DFT-r2SCAN run on ZnO (space group P63mc), wurtzite structure, in compression along [0001], other stresses relaxed finished: minimum Zn–O distance at maximum stress among atoms that are neighbors in the unstrained crystal = 1.97 angstrom, maximum Zn–O bond length at peak stress (bonds as defined in the unstrained crystal) = 1.99 angstrom